LAK on r2SCAN geometries run on amorphous InGaZnO4, O atom (bonded to 1 In, 1 Ga and 1 Zn; 3.71 Å from the defect) at an O vacancy (charge 0; the missing O was bonded to 1 In, 1 Ga and 1 Zn; nearest metals Zn at 1.7 Å, Ga at 1.7 Å, In at 2.5 Å, Ga at 2.6 Å and In at 2.9 Å) (remark: such values missed their lab check; a learned potential made the glass; includes a lasting rearrangement of the glass) finished: ¹⁷O quadrupolar coupling constant C_Q = 5.01 MHz